DFT results

| compound | symmetry | system | theory | remark | result |
|---|---|---|---|---|---|
| ZrB2 | P6/mmm | F trapped at a vacancy of Zr, F next to 1 B | PBEsol on rescaled r2SCAN geometries | not checked against measurements | interstitial F–vacancy binding energy without zero-point correction (positive = attractive) 3.30 eV; F–vacancy binding energy (relative to interstitial F, positive for attraction, with r2SCAN ZPE correction) 3.33 eV |
| MoP | P-6m2, hexagonal | F bound to the Mo vacancy, F coordinated by 2 Mo and 4 P | r²SCAN | not checked against measurements | interstitial F–vacancy binding energy without zero-point correction (positive = attractive) 1.97 eV; binding energy E<sub>b</sub> between the vacancy and the F interstitial (zero-point vibrations included, positive if binding is favourable) 1.99 eV |
| V2N | P-31m | F trapped at a vacancy of N, the lowest of the inequivalent N sites, F next to 6 V | r²SCAN | not checked against measurements | interstitial F–vacancy binding energy without zero-point correction (positive = attractive) 1.03 eV; binding energy E<sub>b</sub> between the vacancy and the F interstitial (zero-point vibrations included, positive if binding is favourable) 1.02 eV |
| MoSi<sub>2</sub> | I4/mmm, tetragonal | F bound to the Mo vacancy, nearest neighbors of F: 1 Si | RPBE on rescaled r2SCAN geometries | not checked against measurements | interstitial F–vacancy binding energy without zero-point correction (positive = attractive) 4.12 eV; F–vacancy binding energy (relative to interstitial F, positive for attraction, with r2SCAN ZPE correction) 4.13 eV |